Simulation summary

Calculations on Ag1 Ba2 Li1 P2 (P-6m2, #187) with HISS yield a computed widest gap near the Fermi level of 1.340 eV and a computed gap between filled and empty levels of 1.340 eV.

Calculations on Co5NiCu10 (Amm2) with PBEsol yield a formation energy of 0.15 eV per atom.